## ordered Zr0.5Ti0.5Si [#11], neutral Zr monovacancy (V_Zr), supercell size: 32 atoms
r²SCAN results
density of states within about 0.4 eV of the Fermi level: 0.419 states/eV per atom

## B2CSe [R3m], neutral B-on-C antisite, 28-atom cell
PBE results
remark: doubtful: the moment doesn't fit the electron count, so bands are partly filled on this k-mesh
net spin moment of the cell: 0.553 μB
largest spin moment on one atom: 0.021 μB

## IrPtSi2 [#31]
PBEsol results
density of states within about 0.4 eV of the Fermi level: 0.149 states/eV per atom

## In3NPAs [#156], neutral N monovacancy (V_N), supercell size: 24 atoms
LAK results
density of states within about 0.4 eV of the Fermi level: 0.167 states/eV per atom